| Crystal | Symmetry | System | Theory | Remark | Distance from the C atom to its nearest neighbour, Bi (charge -1) [Å] | Displacement of the C atom from the lattice site (charge -1) [Å] | Distance from the C atom to its nearest neighbour, Bi (charge -2) [Å] | Displacement of the C atom from the lattice site (charge -2) [Å] |
|---|---|---|---|---|---|---|---|---|
| rhombohedral Bi2Se3 | R-3m | C on Se's site, on the 6c site with 3 Bi neighbours at a mean 2.85 Å | HSE | this charge state isn't settled | 2.31 | 0.68 | 2.22 | 0.56 |